Computed values

crystal & symmetry & system & method & result \\
\hline
Al & Fm-3m & randomly placed interstitial O atoms, 5.8 per 100 lattice sites & GGA-PBEsol & typical d$_{NN}$(O–O) 4.61 Å; typical separation of O from its nearest Al neighbour 1.88 Å; typical d$_{NN}$(Al–Al) 2.79 Å \\
CuAl2 & I4/mcm & randomly placed interstitial O atoms, 2.9 per 100 lattice sites & GGA-PBEsol & typical d$_{NN}$(O–O) 5.11 Å; typical separation of O from its nearest Cu neighbour 3.09 Å; typical separation of O from its nearest Al neighbour 1.92 Å; typical d$_{NN}$(Cu–Cu) 2.39 Å; typical separation of Cu from its nearest Al neighbour 2.53 Å; typical d$_{NN}$(Al–Al) 2.70 Å \\